First-principles data

Compound  Case  Method  Remark  Stable charge state across the a-In₂O₃ band gap [e]
defect complex of C_O and H near the interface of amorphous HfO₂ on amorphous In₂O₃  distance from interface 1 into the amorphous In₂O₃: 2.3 Å  r2SCAN  one site in one model; shallow levels aren't counted; the passivant doesn't stay bonded at the defect; includes a wider rearrangement of the stack; its depth differs with its charge  7